Simulation summary

| Crystal | Space group | Case | Method | Remark | Result |
|---|---|---|---|---|---|
| α-Al2O3(0001), chlorinated, with terminal Cl and bridging OH coverages of 5.1 and 5.1 nm⁻² | - | reaction O-H* + InMe3 → O-InMe2* + CH4 (first ligand exchange), simulation cell of area 1.37 nm² | r2SCAN+rVV10 | - | Δμ_z per cell (z outward, surface after the step minus surface before, any gaseous product removed) 0.57 e Å |
| the reactant complex of the gas-phase protolysis In(OH)2Cl + H2O → In(OH)3 + HCl | - | singlet | PBE0-D3(BJ)//ωB97X-D3(BJ) | not checked against measurements | ΔH(298 K) relative to separated reactants -69.3 kJ/mol |
| bulk GaSb (F-43m) in which 1.56% of the antimony sites are occupied by tellurium (impurity density 2.7×10²⁰ cm⁻³) | - | periodic doping, neutral charge state, lattice vectors held at pristine r2SCAN+rVV10 values, SOC off | TASK on r2SCAN geometries | not checked against measurements | VBM shift upon doping, with host-core alignment -0.036 eV; unfolded spectral weight of the valence band maximum 99 %; Te character at the top of the valence band 0.7 %; shift of the conduction band minimum on doping, referenced to the host atomic cores -0.072 eV; spectral weight retained by the conduction band edge 91 %; Te-projected weight of the conduction-band edge 1.7 % |
| reaction Al(C2H5)(Cp)* → Al(C2H5)* + (Cp)* on Al/Ir-terminated IrAl(110) | - | - | harmonic transition-state theory on rev-vdW-DF2 | this method missed its lab check on barriers; an adsorbate's ring lies on the surface, and has nearly left its metal; the barrier may be too low, as DFT didn't follow the whole path | log10(k_f/s⁻¹) at 200 °C 0.2; log10(k_f/s⁻¹) at 300 °C 2.5; log10(k_f/s⁻¹) at 400 °C 4.1 |
| Mo3Si | Pm-3n | S interstitial, P_S2 = 1 bar, solid solution only, compounds not considered | r2SCAN+rVV10 on rescaled r2SCAN geometries | not checked against measurements | base-10 logarithm of the solid solubility of sulfur at 100 °C in atoms per matrix atom -71.7; base-10 logarithm of the solid solubility of sulfur at 400 °C in atoms per matrix atom -41.7; base-10 logarithm of the solid solubility of sulfur at 800 °C in atoms per matrix atom -27.7 |
| (-111)-oriented monoclinic HfO2 with a bare surface | - | band of the antisymmetric Si-C stretch of CH3 bonded to Si (mixed with the rock of CH3 bonded to Si; 2 modes per cell) at the reacting site after the step SiMe3(NMe2) → SiMe3* + NMe2*, simulation cell of 1.3 nm² | r2SCAN+rVV10 | the product may have lower forms | mean length of the bonds involved in the stretch 1.866 angstrom; k_∥ (Cartesian, interatomic, along the bond) 14.8 eV/Å²; participation of the named motion in the band 53 % |
| OsAl | Pm-3m | vacancy-mediated migration of Si, Al-site substitutional–vacancy pair, vacancy also on the Al site | PBEsol on r2SCAN geometries | not checked against measurements; an upper bound; activation energies built on it missed their lab check | migration barrier in all three dimensions 3.72 eV; highest transition-state energy among the impurity hops, referenced to the ground-state impurity–vacancy complex 3.33 eV |
| reaction Rh(Me-amd)(CO)2* → Rh(Me-amd)(CO)* + CO* on Rh(111) precovered with 1.9 Me-amd per nm² | - | 1.57 nm² cell, Me-amd: N,N'-dimethylacetamidinate | harmonic transition-state theory on r2SCAN+rVV10//rev-vdW-DF2 | the same calculation in rev-vdW-DF2 missed its lab check on clean surfaces' barriers; the slab's lower magnetic state isn't used; may be too fast, as any rise to the separated fragments isn't counted | log10(k_f/s⁻¹) at 200 °C 8.4; log10(k_f/s⁻¹) at 300 °C 9.5; log10(k_f/s⁻¹) at 400 °C 10.2; decadic logarithm of the reactive sticking coefficient at 300 °C in the absence of blocking by the layer 0.0 |
| oxidation of the Si–Ge bond in SiH3-GeH3 (a cluster model of SiGe) by aqueous H2O2 in the presence of NH3 | - | stepwise oxidation mechanism, with 3 additional explicit waters, etchant as a preformed complex at 1 M | ωB97M-V/SMD//B3LYP-D4 | this method missed its lab check; ωB97M-V's barriers for Ge and SiGe are far above those from measured etch rates | overall free-energy barrier ΔG‡ (25 °C, largest climb from the reactants or any earlier minimum) 82.3 kJ/mol; lg(k/s⁻¹) per bond from Eyring theory at 25 °C and c(preassociated etchant) = 1 mol/L -1.6 |
| the reaction CH3CH(CH3)OH* → CH3C(CH3)OH* + H* on Ru(0001) precovered with 1.3 dmbd per nm² | - | 1.59 nm² cell, dmbd: 2,3-dimethylbutadiene | harmonic transition-state theory on r2SCAN+rVV10//rev-vdW-DF2 | the same calculation in rev-vdW-DF2 missed its lab check on clean surfaces' barriers; any barrier to entering the layer is left out; may be too fast, as any rise to the separated fragments isn't counted | decadic logarithm of the reactive sticking coefficient at 300 °C in the absence of blocking by the layer -1.7 |
| rutile GeO2 | - | vanadium on the Ge site, charge 0, spin 1/2, about D2h symmetry | r2SCAN on HSE06 geometries | - | integrated spin density summed over all Ge sites 0.04 electrons; integrated spin density summed over all O sites -0.02 electrons; integrated spin density summed over all V sites 0.98 electrons |
| Si vacancy near the SiO2/4H-SiC(1-100) interface | - | in 4H-SiC, 1.9 Å from interface 1, site coordinated by 4 C | HISS | one site in one model; the defect moves or rebonds away from this site; a broken-symmetry spin state; the same calculation in HSE06 missed its lab check | defect effective U parameter centered on charge state -1 0.31 eV |
| amorphous Ga2O3 network | - | reaction Ga-O + HCl → Ga-Cl + H-O of one molecule with one Ga-O bond, at one Ga–O–Ga bridge of 103° chosen for a low-energy transition state and product, scissile bond 1.79 Å, 4 O around the attacked Ga, 2 Ga around the leaving O | r2SCAN+rVV10 | a learned potential made the glass; other bonds change too; the molecule falls apart with no barrier; the attacked bond doesn't fully break | change in zero-point energy on reaction (from the free molecule and the empty glass) 0.15 eV |
| bulk GaSb (F-43m) in which 3.12% of the gallium sites are occupied by cadmium (impurity density 5.5×10²⁰ cm⁻³) | - | periodic doping, neutral charge state, lattice vectors held at pristine r2SCAN+rVV10 values, SOC off | DFT (r2SCAN) | not checked against measurements | VBM shift upon doping, with host-core alignment 0.089 eV; unfolded spectral weight of the valence band maximum 96 %; Cd character at the top of the valence band 1.7 %; shift of the conduction band minimum on doping, referenced to the host atomic cores 0.064 eV; spectral weight retained by the conduction band edge 95 %; Cd-projected weight of the conduction-band edge 0.2 % |
| Si(100)(2×1)-Br (one Br atop each dimer atom) with 1.7 F per nm² substituted for Br | - | cell area 1.18 nm² | r2SCAN+rVV10 | - | average Bader charge on added F atoms coordinated to 1 Si -0.88 e; mean F-Si bond length for added F bonded to 1 Si 1.601 angstrom |
| the reaction Al(CH3CH(CH2)CH3)2(acac)* → Al(CH3CH(CH2)CH3)2* + acac* on Al/Cu-terminated η2-CuAl(001) (axes b < c < a) | - | acac: acetylacetonate | RPBE//rev-vdW-DF2 | this method puts whole depositions too far uphill | reaction energy at infinite separation of the adsorbed species 0.41 eV |
| reaction SiF3(Si(GeH3)3) + H2O2 ⟶ SiF3(OSi(GeH3)3) + H2O (aqueous) | - | solutes in molecular (undissociated) form, 1 M in pure water, implicit solvation only | DLPNO-CCSD(T)/CBS//B3LYP-D4 plus ωB97M-V/SMD solvation | checked against only a few measurements | reaction free energy at 25 °C -513.3 kJ/mol |
| wurtzite AlN | - | complex formed by Si on the Al site and a N monovacancy, total magnetic moment 1 μB for q = +3 and 0 μB for q = +2, metastable configuration at q = +3 | DFT (r2SCAN) | one charge is never the lowest (negative U); the pair isn't bound at some charges; one charge would lose its carrier to a band | ΔQ in the one-dimensional configuration coordinate diagram (+3/+2) 2.72 amu^½ Å; largest atom displacement on changing charge state, +3/+2 0.40 angstrom |
| the aqueous cleavage of the Si-F bond of Si(OH)3-F by OH⁻ | - | 4 further explicit waters, etchant at 1 mol/L, associative path | ωB97M-V/SMD//B3LYP-D4 | this method missed its lab check; the change with temperature is unreliable | overall free-energy barrier ΔG‡ (80 °C, largest climb from the reactants or any earlier minimum) 46.2 kJ/mol; base-10 logarithm of the per-bond Eyring rate in s⁻¹ at 80 °C and an etchant concentration of 1 mol L⁻¹ 6.0 |
| product complex of the gas-phase protolysis Ir(CH2CHCHCH2)Cp + HI → Ir(CH2CHCHCH2)I + CpH | - | singlet spin state | ωB97X-D3(BJ) | - | H–C separation for the bond created by the reaction 1.10 angstrom; Mayer bond order of the H–C bond formed in the reaction 0.95 |
| hydroxylated monoclinic ZrO2(-111) surface bearing 4.5 bridging OH per nm² | - | reaction O-H* + Ti(OiPr)4 → O-Ti(OiPr)3* + iPrOH (first ligand exchange), simulation cell of area 1.33 nm² | RPBE//r2SCAN+rVV10 | not checked against measurements; includes a rearrangement of the surface | initial-state adsorption energy ΔE_ads (negative if energetically favourable) 0.23 eV |
| surface reaction Si(CH3)2(OC(CH3)(CHC(CH3)(O)))(ads) → Si(CH3)(OC(CH3)(CHC(CH3)(O)))(ads) + CH3(ads) on Cu(111) | - | - | RPBE//rev-vdW-DF2 | - | reaction barrier measured from the adsorbed reactant 1.39 eV |
| amorphous In-Ga oxide (In:Ga = 1:2) | - | mean spectrum of 8 random O atoms, defect-free, quenched sample 5, 1 eV broadening, energy scale calibrated to ZnO's measured peak | r2SCAN with a full core hole | such values missed their lab check; a learned potential made the glass | O K-edge onset energy (σ = 0.25 Mb) 532.07 eV; O K-edge XAS centroid (528–548 eV) 538.52 eV; location of the 1st of 2 maxima in the O K-edge absorption cross-section 533.7 eV; energy of the 2nd of 2 maxima in the oxygen K-edge X-ray absorption spectrum 537.3 eV |
| oxygen vacancy near the a-HfO2/a-SiO2 interface (model 2) | - | d_int = 1.0 Å (in a-HfO2, from interface #1) | DFT (r2SCAN) | one site in one model; shallow levels aren't counted; a lower structure may be missing | stable charge state at the VBM of amorphous HfO2 2 e; defect charge state with the Fermi level at the conduction band edge of amorphous HfO2 0.00 e |
| F/Ge(110) at a coverage of one F on every top-layer Ge atom | - | etch step (*Ge)GeF3 + *Ge-F → *Ge + *Ge + GeF4(g) (GeF4 leaving, with a neighbour's F; once the site has reacted with 2 F2), in-plane cell area of 1.36 nm² | rev-vdW-DF2//r2SCAN+rVV10 | r2SCAN+rVV10 missed its lab check on desorption; may include the relief of strain in an etched pit; other bonds change too | ΔE_rxn (to separated products) 0.27 eV |
| hydroxylated h-La2O3(0001) with 10.0 OH nm⁻² | - | I atom (bonded to 2 La of the surface; accepting 2 H bonds from O) of reacted SiH2I2 (split into H2ISi (on O) and I (on La)), at a coverage of 0.83/nm² | PBEsol ΔSCF on r2SCAN+rVV10 geometries | its lab check passed, but had no case like this; one of several forms of this termination; the surface is metastable, as it has a lower form; other products may be lower; a little less sure, as it converged slowly | I 3d5/2 core-level binding energy (CLBE, from the surface's pre-adsorption vacuum level, aligned to one measured peak) 622.63 eV |
| 4H-SiC | - | complex formed by Ti on the Si site and a F interstitial, 4H polytype, charge 0, spin 1/2, on the quasi-cubic site of Si, about Cs symmetry, nucleus: Si with 4 C at 1.81 to 1.96 Å and 1 Ti at 2.58 Å, 2.58 Å from the atom with the most spin | PBEsol on HSE06 geometries | this charge is never the stable one; rough, as it's sensitive to the k-mesh; the isotropic part lacks core polarization | ²⁹Si isotropic hyperfine coupling constant -16.0 MHz; b(²⁹Si) (A∥ = a + 2b) -1.09 MHz |
| amorphous As2Se3 network | - | one N2 molecule, diffusion bottleneck in a single cell, its center 2.2 Å from the closest atom of the guest-free glass, closest contact d(N–As) = 2.96 Å | r2SCAN+rVV10 | not checked against measurements; a learned potential made the glass; a lower path may be missing | permeation activation energy E_P (maximum along the most favorable pathway through the glass, measured from the free gas) 0.86 eV; migration energy E_m (deepest site to the peak of the lowest-barrier path across the glass) 1.02 eV; ZPE correction to the activation energy of permeation 0.04 eV |
| a bilayer of GaSe-type GaInSe2 (Se-Ga-In-Se from the bottom) on ZrSe2 in AbC BaaB stacking | - | sites lettered from the bottom, anions in capitals, strained to a common lattice | DFT (LDA) | not checked against measurements | calculated energy band gap 0.34 eV |
| α-In2Se3-type monolayer AlGaSe3 (Se-Al-Se-Ga-Se, bottom to top) | - | top-tetrahedral reversed form strained to the lattice of the bottom-tetrahedral polar form | HSE06 on r2SCAN+rVV10 geometries | not checked against measurements | energy measured from that of the polar configuration -370.30 meV per 5-atom cell; electrostatic potential offset of the upper vacuum from the lower vacuum 1.803 V |
| Os | P6_3/mmc | vacancy-mediated migration of Ni, Os-site substitutional–vacancy pair, vacancy also on the Os site | optB86b-vdW on r2SCAN geometries | not checked against measurements | migration barrier within the (001) plane 2.71 eV; upper bound on the migration barrier for three-dimensional diffusion 2.81 eV; highest transition-state energy among the impurity hops, referenced to the ground-state impurity–vacancy complex 1.79 eV; solute–vacancy binding energy (positive = attractive) 0.21 eV |
| amorphous multicomponent oxide with In, Ga and Zn cations in a mole ratio of 3:2:1 | - | In atom (bonded to 6 O; 3.08 Å from the defect) at interstitial H (charge -1; as H on metal; nearest metals In at 1.9 Å, In at 2.2 Å, In at 2.7 Å, In at 2.8 Å and Ga at 2.9 Å) | LAK on r2SCAN geometries | such values missed their lab check, which had only other elements; a learned potential made the glass; usually not the lowest form at this charge | quadrupole coupling constant C_Q of ¹¹⁵In 168 MHz |